Interstitial Cl in alpha-GeTe (R3m) was studied in HSE06 (remark: a lower state may be missing; this method missed its lab check), where its most positive stable charge state equals 0.00 e.